| formula | measured | functional | E_f [eV/atom] |
|---|---|---|---|
| fluorite-type strontium chloride | formation enthalpy -828.9 kJ/mol (cubic, 298 K) | optB88-vdW | -2.81 |